Calculated properties

Compound	Symmetry	Case	Functional	Result
Ca₄RhAu₃	R3̄m, rhombohedral	neutral Au vacancy (VAu) (8-fold site), 32-atom cell	HSE06	mean density of states in a window of roughly ±0.4 eV centred on E_F 0.387 states/eV per atom
ZrAsS	Immm	-	PET-MAD-S 1.6 (machine-learned potential)	lowest ω_opt(Γ) (< 0 if imaginary) 104.1 cm⁻¹
Y₂CF₂	-	slab cut parallel to the (112̄0) plane, about 7 Å thick (on the ordered crystal's own axes), with Sc for the outermost Y	HSEsol	calculated E_g^dir 2.569 eV
hexagonal perovskite Ba₅Nb₄O₁₅	-	Bi on the Nb site (BiNb) (6-fold site), 1 in 4	r2SCAN	lattice parameter a 5.858 Å; c-axis length 11.91 Å; ⟨d⟩ from the doped site to its 6 NNs 2.103 Å; volumetric strain based on volume per atom 2.384 %